First-principles data

When Co3OF5 (Amm2) is calculated with r²SCAN+U, the Co 3d PDOS per atom integrated over occupied states is 7.0, the occupied Co 3d band center relative to the valence band maximum is -3.09 eV, the O 2p PDOS per atom integrated over occupied states is 5.0, the occupied O 2p band center relative to the valence band maximum is -2.90 eV, the F 2p PDOS per atom integrated over occupied states is 5.7 and the occupied F 2p band center relative to the valence band maximum is -4.52 eV.